First-principles data

With PET-OMat-S (machine-learned potential), we obtain for GaIn4AsBi4 [R3m, rhombohedral] (remark: without LO-TO splitting) a highest optical phonon frequency at Γ of 188 cm⁻¹.
With MACE-MPA-0 (machine-learned potential), we obtain for Sc4IrCoPd2 [R-3m] a lowest q = 0 optical phonon frequency ν_opt (minus sign if imaginary) of 83.55 cm⁻¹.
Calculations on CrCo8 [I4/mmm] (+1.6% uniaxial strain along [100]) with DFT (r2SCAN) (remark: doubtful) yield a density of states N(E) averaged over approximately EF ± 0.2 eV of 0.797 states/eV per atom, a spin polarisation near the Fermi level of -41.44 % and a highest spin magnetic moment among all atomic sites of 1.752 μB.
Calculations on Y2ZnN [Cmcm] with vdW-DF (remark: doubtful: it includes the strain energy of another functional's geometry) yield a formation enthalpy of -1.14 eV atom⁻¹.
Calculations on Si3CO8 [C2, monoclinic] with r2SCAN+D3(BJ) yield a formation enthalpy of -2.35 eV atom⁻¹.
Calculations on Li4CuCl5 [R3m] with AM05 yield a calculated Eg^dir of 1.867 eV.
Calculations on PdSi (palladium monosilicide) [P6_3/mmc, hexagonal] (at 3 GPa) with HSE12 yield a calculated Eg of 0.00 eV. Measurements on PdSi (B31, Pnma) at ambient pressure find a band gap of 0 eV (a metal, no gap).
With DFT (r2SCAN), we obtain for Mn2Ir [C2/m, monoclinic] (at 6 GPa) a calculated Eg of 0.00 eV.